DFT results

[transition-state theory on r2SCAN+rVV10] bare TiN(100), reaction [I]* + Ru(EtCp)2 → EtCp* + [I]Ru(EtCp) (Ru(EtCp)2 = bis(ethylcyclopentadienyl)ruthenium) at a full inhibitor layer of iodoethane (bound by EtI → C2H5* + I*; 1.7 per nm²), 1.78 nm² cell, gas at 10 Pa (remark: not checked against measurements; no saddle was found; the products lie above the transition state; with estimated vibrations): log10 of the fraction of impinging molecules that react at 250 °C = -20.3